Calculated properties

Sn3TiS3Se5 in P3m1, No. 156, under uniaxial strain of +1.6% in the [1-100] direction
functional: HISS
remark: doubtful: the cells may differ in a second way, such as a distortion that only some of them made, so their differences needn't come from the stated change
calculated smallest direct gap: 1.417 eV

Ca4RbKCs2Sb4 in I4mm, No. 107, under uniaxial strain of -1.5% in the [100] direction
functional: r2SCANh
calculated smallest direct gap: 2.428 eV

LaInO3 in P63/mmc, +2.4% biaxial strain in the (0001) plane
functional: HSE06
calculated smallest direct gap: 3.946 eV
energy relative to the unstrained cell: 9.559 meV/atom
mean in-plane stress, positive in tension: 4.147 GPa

TlLiS in P3m1, No. 156
functional: QSGW
calculated smallest direct gap: 3.334 eV

hexagonal tungsten disilicide in P6_222, No. 180, under uniaxial strain of -0.8% in the [11-20] direction
functional: HSE06
calculated smallest direct gap: 1.087 eV

hafnium silicate (HfSiO4) in I4_1/amd, No. 141, under uniaxial strain of +1% in the [001] direction
functional: B3PW91
calculated smallest direct gap: 7.856 eV
energy relative to the unstrained cell: 1.255 meV/atom
uniaxial stress, positive in tension: 3.964 GPa

ordered CdI1.5Cl1.5 in C2, No. 5, ε_biax = +1% in the (001) plane
functional: r2SCAN
calculated smallest direct gap: 2.731 eV

ordered Hf0.5Zr0.5O2 in Pc, No. 7
functional: DD-r2SCANH
calculated smallest direct gap: 6.247 eV

In2Al2P3As in P-4m2, +1.5% uniaxial strain along [110]
functional: mBEEF
calculated smallest direct gap: 1.623 eV

PdRaF6 in R-3m, No. 166
functional: PBEsol
calculated smallest direct gap: 2.076 eV

Ba2TlKBr6 in R3, No. 146, using the KTlPb2Br6 cell parameters
functional: B3PW91
calculated smallest direct gap: 5.555 eV

ordered Sc0.5Al0.5N in P2/m, No. 10
functional: r2SCAN-L
calculated smallest direct gap: 1.006 eV

ordered BaSe0.25Te0.75 in Cmmm, No. 65, ε_biax = +1.6% in the (001) plane
functional: revM11
calculated smallest direct gap: 6.755 eV

Ca6S5Se in C2/m, No. 12
functional: HSE06
calculated smallest direct gap: 3.974 eV

InNa2I3 in Immm, No. 71
functional: PBEsol0
calculated smallest direct gap: 3.581 eV

Al4GaAs4Sb in I-4m2, No. 119
functional: HISS
calculated smallest direct gap: 1.957 eV